Simulation summary

| Crystal | Symmetry | Functional | Result |
|---|---|---|---|
| MnNi2CuH | P4/mmm, no. 123 | r2SCAN | largest atom-resolved magnetic moment 3.92 μB; magnetisation μ0M 1.20 T; absolute spin polarisation at the Fermi level 20 %; energy of the lowest non-ferromagnetic order relative to the ferromagnetic state 83.8 meV per magnetic atom |
| Gd3Pd2 | P4/mbm | r2SCAN | calculated density 9.25 g/cm^3 |
| VTe2 | R3m | r2SCAN | total magnetic moment per atom 0.00 Bohr magnetons per atom |
| LiNbO2 | P-6m2 | r2SCAN | total magnetic moment per atom 0.00 Bohr magnetons per atom |